Compound  Symmetry  Case  Functional  Remark  Result
Rb2PoBr6  I4/m  neutral Po vacancy, 36-atom cell  CAM-B3LYP  doubtful  calculated widest gap in the density of states around EF 2.394 eV
MgScGa  F-43m  -  N12-SX  doubtful: the gap is so narrow that the bands may be crossed or inverted  calculated bandgap 0.0 eV
Sc3RhPt3 intermetallic  R-3, No. 148  Zr_{Sc}, 16.7% Zr  r²SCAN  -  unit-cell edge length a 12.25 Å; cell length c 5.555 Å; mean dopant–neighbour distance over the 8 closest atoms 2.786 Å; volume change per atom 0.869 %
ordered Ba0.75Sr0.25Si2  P-3m1, No. 164  -  GGA-PBEsol  -  incompressibility 56 GPa
CaPdCuGa2  I-4m2  (100) surface, 4.2 Å film  HISS  -  calculated bandgap 0.0 eV
magnesium tin telluride (MgSn4Te5)  R-3m, No. 166  (11-20) slab, 4.4 Å film  PET-MAD-S 1.6 (machine-learned potential)  -  specific surface energy 0.2 J/m2
ordered PbSe0.6Te0.4  Immm, No. 71  neutral Pb_{Se} (site 1 of 2), 30-atom cell, from the pure elements  MACE-MPA-0 (machine-learned potential)  -  energy of formation 2.1 eV
ordered Hf0.5Ti1.5C  P-3m1, No. 164  neutral V_{C} (next to 6 Ti), 36-atom cell, from the pure elements  GGA-PBEsol  -  energy of formation 2.8 eV